Simulation summary

HSE06 predicts that the Cd(In) defect (site 2 of 2) in In3Ga2AlAs6 [P2, no. 3] (1 out of 6) has a substitutional energy of 1.16 eV.
HSE06 predicts that the Pb(Al) defect (site 2 of 3) in CoAl5 [P-3m1, no. 164] (1 out of 20) (remark: doubtful: it includes the strain energy of another functional's geometry) has a substitutional energy of 2.16 eV.
SevenNet-0 (machine-learned potential) predicts that the Hg(Ag) defect (site 4 of 6) in AuAg3In2 [P3m1, no. 156] (1 out of 24) (remark: doubtful: it relaxed to a cell whose proportions differ from the given one's by over 8%) has a substitutional energy of 0.08 eV.
r2SCAN+rVV10 predicts that the Br(At) defect in Ca2SbAt [R-3m, no. 166] (1 out of 7) (remark: doubtful: it includes the strain energy of another functional's geometry) has a substitutional energy of -0.67 eV.
LDA predicts that the Bi(Sb) defect (3-fold site) in Sb2AsSe2 [C2/m, no. 12] (1 out of 12) (remark: doubtful: it includes the strain energy of another functional's geometry) has a substitutional energy of -0.08 eV.
PET-OMAD-S (machine-learned potential) predicts that In substituting for Ag in LaPt4Ag [F-43m] (1 in 8) has a substitutional energy of -1.22 eV.
r²SCAN gives the P(As) defect in a sheet of Ni5AsTe2 (1 out of 4) (remark: doubtful: the reference from which the result counts may be unsound) a substitutional energy of -0.89 eV.
HSE06 predicts that the P(O) defect (site 1 of 5) in β-magnesium molybdate (1 out of 32) has a substitutional energy of 7.35 eV.
rev-vdW-DF2 predicts that the Ga(Hf) defect in HfSnSe4 [P-3m1, no. 164] (1 out of 4) (remark: doubtful) has a substitutional energy of 3.74 eV.
HSE06 predicts that Al substituting for Ge (site 1 of 8) in TaNb2MoGe8 [Pm] (1 in 16) has a substitutional energy of 0.67 eV.
SevenNet-l3i5 (machine-learned potential) predicts that the Bi(Te) defect (next to 3 Hg and 1 Zn) in HgZnTe2 [Pmn21, no. 31] (1 out of 16) has a substitutional energy of 0.82 eV.
r2SCAN+rVV10 gives the Se(Br) defect (next to 3 Mn) in MnFeBr4 [R-3m, no. 166] (1 out of 16) (remark: doubtful: the cells may be in different spin or electronic states, so their differences needn't come from the stated change) a substitutional energy of 1.52 eV.